Computed values

formula, symmetry, system, method, remark, result
Li2 Mn1 S4 Sn1, Pc, -, DFT (r2SCAN), -, average on-site force constant of Li 44 N/m; average on-site force constant of Mn 112 N/m; average on-site force constant of Sn 238 N/m; average on-site force constant of S 122 N/m
Th(HSO4)2(SO4), P-1, -, DFT (r2SCAN), -, ν of the strongest IR band 2566 cm⁻¹; integrated molar absorption coefficient of the strongest IR band 3702 km/mol; infrared intensity sum 18948 km/mol; highest polar LO phonon frequency 3561 cm⁻¹
6H-CdI2, P-3m1, electrons, HSE06+SOC, -, maximum PF/τ at 300 K 8.9 ×10¹⁰ W/(m K² s); maximum PF/τ at 600 K 23 ×10¹⁰ W/(m K² s); maximum PF/τ at 900 K 41 ×10¹⁰ W/(m K² s)
As1 O5 V1, P21/c, for T = 300 K, r2SCAN+rVV10, -, median free path of the heat carriers 31 nm; κ-weighted median phonon speed 2.8 km s⁻¹; thermal-conductivity-weighted median phonon lifetime 9.8 ps
Ca1 Hf1 O8 P2, C2/m, electrons, r2SCAN+SOC, -, maximum PF/τ at 300 K 5.3 ×10¹⁰ W/(m K² s); maximum PF/τ at 600 K 15 ×10¹⁰ W/(m K² s); maximum PF/τ at 900 K 22 ×10¹⁰ W/(m K² s)
Ca2 O4 Sn1, Imma, for T = 300 K, DFT (r2SCAN), -, third- to second-order force ratio F3/F2 in percent at classical thermal displacements 17; percentage contribution of four-phonon processes to the scattering of heat-carrying phonons 3; wave-like tunneling share of κL in percent 3
Mg1 O3 Se1, Pnma, -, hybrid DFT (HSE06), -, optical dielectric constant 3.41; refr. index 1.85; Δn 0.143; electronic zero-frequency reflectivity R(0) 0.088; electronic polarisability 6.05 Å³ per formula unit
C2 Cs2 K1 O6, C2/m, -, DFT (r2SCAN), "may be too low, without LO-TO splitting", max. phonon frequency 1373 cm⁻¹